Computed values

r²SCAN run on an O vacancy with added 2 F near the interface of monoclinic HfO2(001) on amorphous SiO2, 1.5 Å into the monoclinic HfO2 from interface 1 (remark: one site in one model; not checked against measurements) finished: energy required to remove 2 F as free atoms, with the charge staying at 0 = 12.85 eV, energy required to remove 2 F as free atoms, with the charge staying at -1 = 12.63 eV, binding energy (positive if bound) relative to 2 free F atoms (Fermi level at the CBM of monoclinic HfO2) = 12.85 eV
HSE06 run on O vacancy with added 2 F near the interface of HfO2/SiO2 on Si(001) (model 2), at a depth of 0.0 Å in Si, measured from interface 1 between its upper (001) face and SiO2 (remark: one site in one model; not checked against measurements) finished: energy required to remove 2 F as free atoms, with the charge staying at 0 = 9.44 eV, binding energy relative to 2 atomic F (positive if bound), EF = 0 at the Si VBM = 9.44 eV, energy released on binding 2 free F atoms, EF at mid-gap of Si = 9.44 eV, E_bind (positive = bound) referenced to 2 F atoms in vacuum, EF = EC of Si = 9.44 eV
HSE06 run on complex of one oxygen vacancy and 2 fluorine atoms near the a-La2O3/a-HfO2 interface, within non-crystalline HfO2, 0.5 Å from interface no. 1 (remark: one site in one model; a lower structure may be missing; includes a wider rearrangement of the stack; not checked against measurements) finished: total binding energy with respect to 2 isolated F atoms (positive = stable), Fermi level at the middle of the a-La2O3 band gap = 10.58 eV
HISS run on V_O + 2F defect close to the interface of SiO2 on the polar faces of Al0.25Ga0.75N, Al0.25Ga0.75N(0001) metal face/a-SiO2 interface 1, 1.0 Å into the SiO2 (remark: one site in one model; not checked against measurements) finished: energy required to remove 2 F as free atoms, with the charge staying at +1 = 9.17 eV, energy required to remove 2 F as free atoms, with the charge staying at 0 = 11.85 eV, binding energy relative to 2 free F atoms (positive if bound), Fermi level at the CBM of Al0.25Ga0.75N = 11.59 eV
HSE06 run on O vacancy decorated with 2 F atoms in the interfacial region of HfO2 on GaN(0001), HfO2/GaN interface #1 (Ga-polar, (0001)), 0.8 Å on the amorphous HfO2 side (remark: one site in one model; includes a wider rearrangement of the stack; a lower structure may be missing; not checked against measurements) finished: Eb relative to 2 isolated F atoms (Eb > 0 if bound), EF at the valence band maximum of GaN = 6.49 eV, E_bind (positive = bound) referenced to 2 F atoms in vacuum, EF = (E_VBM + E_CBM)/2 of GaN = 9.70 eV
HISS run on a regular As-As bond with added 2 F near the interface of Al2O3 on As-terminated In0.5Ga0.5As(001), 1.2 Å into the In0.5Ga0.5As from interface 2, the lower As-terminated (001) face of In0.5Ga0.5As against Al2O3 (remark: one site in one model; a lower state of another sort isn't counted; the passivant doesn't stay bonded at the defect; includes a wider rearrangement of the stack; not checked against measurements) finished: E_bind (positive = bound) referenced to 2 F atoms in vacuum, EF = (E_VBM + E_CBM)/2 of In0.5Ga0.5As = 9.40 eV, binding energy relative to 2 free F atoms (positive if bound), Fermi level at the CBM of In0.5Ga0.5As = 10.06 eV